Simulation summary

* monoclinic gallium oxide, (Ca(Ga)–Be(Ga)) defect complex, lowest-energy structure taken separately for each charge: hybrid DFT (HSE06) (remark: the supercell may bias an open shell's anisotropy; not checked against measurements) ΔE^f (q = -1, EF = Ev, hydrostatic, ΔV/V0 = -1.5%) 78 meV, ΔE^f (q = -1, EF = Ev, hydrostatic, ΔV/V0 = +1.5%) -84 meV, change in defect formation energy at -2% biaxial strain in the (001) plane for charge state -1, with the Fermi level at the VBM 167 meV, change in defect formation energy at +2% biaxial strain in the (001) plane for charge state -1, with the Fermi level at the VBM -306 meV, formation energy change ΔE_form at the VBM for defect charge -1 (uniaxial stress ∥ [100], -1% strain) 36 meV, formation energy change ΔE_form at the VBM for defect charge -1 (uniaxial stress ∥ [100], +1% strain) -38 meV
* diamond cubic silicon [No. 227], (Li(i)–V(Si)) defect complex, lowest-energy structure taken separately for each charge: hybrid DFT (HSE06) (remark: the spin is unsure; it may have changed its form) ΔE^f (q = +1, EF = Ev, hydrostatic, ΔV/V0 = -1.5%) 34 meV, change in defect formation energy at -2% biaxial strain in the (001) plane, most favorable orientation, charge state +1, Fermi level at the VBM -113 meV, change in defect formation energy at -1% strain under uniaxial stress along [110] for charge state +1, most favorable orientation, Fermi level at the VBM 1 meV
* 4H-silicon carbide [No. 186], (V(Si)–C(Si)) defect complex, lowest-energy structure taken separately for each charge: hybrid DFT (HSE06) (remark: the spin is unsure; not checked against measurements) ΔE^f (q = -1, EF = Ev, hydrostatic, ΔV/V0 = -1.5%) -164 meV, ΔE^f (q = -1, EF = Ev, hydrostatic, ΔV/V0 = +1.5%) 144 meV, change in defect formation energy at -2% biaxial strain in the (001) plane for charge state -1, with the Fermi level at the VBM -571 meV, change in defect formation energy at +2% biaxial strain in the (001) plane for charge state -1, with the Fermi level at the VBM 191 meV, change in defect formation energy at -1% strain under uniaxial stress along [100] for charge state -1, most favorable orientation, Fermi level at the VBM -160 meV, change in defect formation energy at +1% strain under uniaxial stress along [100] for charge state -1, most favorable orientation, Fermi level at the VBM 26 meV
* low quartz (silica), (Na(i)–N(O)) defect complex, lowest-energy structure taken separately for each charge: hybrid DFT (HSE06) (remark: not checked against measurements) formation energy change ΔE_form of the defect in charge state 0 for a -1.5% hydrostatic change in cell volume 70 meV, formation energy change ΔE_form of the defect in charge state 0 for a +1.5% hydrostatic change in cell volume -65 meV, E_form(ε_biax = -2%) − E_form(ε_biax = 0), (001) plane, q = 0 234 meV, E_form(ε_biax = +2%) − E_form(ε_biax = 0), (001) plane, q = 0 -204 meV, formation energy at -1% strain under [100] uniaxial stress relative to the unstrained crystal, charge state 0, energetically most favourable orientation 16 meV, formation energy at +1% strain under [100] uniaxial stress relative to the unstrained crystal, charge state 0, energetically most favourable orientation -80 meV
* HfO2 (hafnium oxide) [No. 29], (Ta(Hf)–Mg(Hf)) defect complex, lowest-energy structure taken separately for each charge: hybrid DFT (HSE06) (remark: not checked against measurements) ΔE^f (q = -1, EF = Ev, hydrostatic, ΔV/V0 = -1.5%) -42 meV, ΔE^f (q = -1, EF = Ev, hydrostatic, ΔV/V0 = +1.5%) 28 meV, change in defect formation energy at -2% biaxial strain in the (001) plane for charge state -1, with the Fermi level at the VBM -189 meV, change in defect formation energy at +2% biaxial strain in the (001) plane for charge state -1, with the Fermi level at the VBM 34 meV, formation energy change ΔE_form at the VBM for defect charge -1 (uniaxial stress ∥ [100], -1% strain) -34 meV, formation energy change ΔE_form at the VBM for defect charge -1 (uniaxial stress ∥ [100], +1% strain) 20 meV